First-principles data

| Formula | Case | Theory | Remark | Result |
|---|---|---|---|---|
| bare Ru(0001) | reaction [C5H6O2]H* + Ru(dmpd)2 → [C5H6O2]Ru(dmpd)* + Hdmpd (Ru(dmpd)2 = bis(2,4-dimethylpentadienyl)ruthenium) at a full inhibitor layer of acetylacetone (enol) (bound by Hacac → C5H7O2* + ½ H2; 2.5 per nm²), 1.57 nm² cell | rev-vdW-DF2//r2SCAN+rVV10 | not checked against measurements | energy of the transition state with respect to the separated reactants 1.49 eV; E_a from the adsorbed state 2.22 eV; energy of the adsorbed products relative to the separated reactants 0.66 eV; ΔE_r for non-interacting reactants going to non-interacting products 0.57 eV |
| amorphous SiO2 with 4.1 OH per nm² | reaction O-H* + MoO2Cl2 → O-MoO2Cl* + HCl at a full inhibitor layer of (3-aminopropyl)triethoxysilane (bound by APTES + H* → SiC7H18NO2* + C2H6O; 1.4 per nm²), less one molecule per cell,, 1.45 nm² cell | ωB97M-V//r2SCAN+rVV10 | not checked against measurements; one patch of a glass that a learned potential made; the slab has a lower form | energy of the transition state with respect to the separated reactants 0.00 eV; E_a from the adsorbed state 1.28 eV; energy of the adsorbed products relative to the separated reactants -0.65 eV; ΔE_r for non-interacting reactants going to non-interacting products -0.36 eV |
| amorphous HfO2 with 6.7 OH per nm² | reaction O-H* + HfCp(NMe2)3 → O-Hf(C5H5)(NMe2)2* + HNMe2 (HfCp(NMe2)3 = (cyclopentadienyl)tris(dimethylamido)hafnium) at a full inhibitor layer of (dimethylamino)trimethylsilane (bound by SiMe3(NMe2) + H* → SiC3H9* + C2H7N; 2.5 per nm²), less one molecule per cell,, 1.19 nm² cell | optB88-vdW//r2SCAN+rVV10 | not checked against measurements; one patch of a glass that a learned potential made | energy of the transition state with respect to the separated reactants -0.73 eV; E_a from the adsorbed state 0.68 eV; ΔE_TS = E_TS(with inhibitor) − E_TS(without inhibitor), best site on each surface 1.01 eV; energy of the adsorbed products relative to the separated reactants -0.84 eV; ΔE_r for non-interacting reactants going to non-interacting products -0.94 eV |
| amorphous Si3N4 with 4.3 NH2 and 4.3 NH per nm² | reaction N-[C4H8O]* + Ru(EtCp)(dmpd) → N-Ru(EtCp)* + [C4H8O]dmpd* (Ru(EtCp)(dmpd) = (2,4-dimethylpentadienyl)(ethylcyclopentadienyl)ruthenium) at a full inhibitor layer of butanal (bound by butanal → C4H8O*; 0.9 per nm²), 1.16 nm² cell | HSE06-D3(BJ)//r2SCAN+rVV10 | not checked against measurements; from a constrained structure, not a true saddle; its edge-sharing tetrahedra may be unusually reactive; one patch of a glass that a learned potential made; the slab has a lower form | energy of the transition state with respect to the separated reactants 5.71 eV |
| bare TiN(100) | reaction Mo(PhEt)2 → Mo(PhEt)* + PhEt* (Mo(PhEt)2 = bis(ethylbenzene)molybdenum) at a full inhibitor layer of acetylacetone (enol) (bound by Hacac → C5H7O2* + ½ H2; 3.4 per nm²), 1.78 nm² cell | rev-vdW-DF2//r2SCAN+rVV10 | not checked against measurements; a surface atom is drawn up, over an unknown barrier; from a constrained structure, not a true saddle | energy of the transition state with respect to the separated reactants 7.61 eV; E_a from the adsorbed state 8.20 eV; ΔE_TS = E_TS(with inhibitor) − E_TS(without inhibitor), best site on each surface 7.40 eV |
| amorphous Al2O3 | reaction Al-O + H2 → Al-H + H-O of one molecule with one Al-O bond, mean over 3 typical bonds | rev-vdW-DF2 on r2SCAN+rVV10 geometries | barely checked against measurements; a learned potential made the glass; probably about 0.2 eV too low, to judge by coupled cluster on molecules; the search is unsure in glasses with a metal; many such bonds gave no path; at some sites the attacked bond doesn't fully break; at some sites a higher saddle may lie on the way | transition state energy E_TS (referenced to the free gas and pristine glass) 2.75 eV |
| bare W(110) | reaction HfCl4 → HfCl3* + Cl* at a full inhibitor layer of ethanol (bound by EtOH → C2H5O* + ½ H2; 6.7 per nm²), less one molecule per cell,, 1.48 nm² cell | rev-vdW-DF2//r2SCAN+rVV10 | not checked against measurements; from a constrained structure, not a true saddle; the inhibitors move aside, over an unknown barrier; the reference layer relaxed to a lower form; the top may be a constrained point on the way into the layer | energy of the transition state with respect to the separated reactants 0.30 eV; ΔE_TS = E_TS(with inhibitor) − E_TS(without inhibitor), best site on each surface 2.92 eV |
| Mo (110), bare | reaction Ru(EtCp)2 → C14H17Ru* + H* (by C-H scission; Ru(EtCp)2 = bis(ethylcyclopentadienyl)ruthenium) at a full inhibitor layer of acetic acid (bound by AcOH → C2H3O* + O* + ½ H2; 3.9 per nm²), less one molecule per cell,, surface cell area 1.54 nm² | r2SCAN+rVV10 | not checked against measurements | energy of the transition state with respect to the separated reactants -0.17 eV; E_a from the adsorbed state 1.03 eV; ΔE_TS = E_TS(with inhibitor) − E_TS(without inhibitor), best site on each surface 2.92 eV; energy of the adsorbed products relative to the separated reactants -0.38 eV |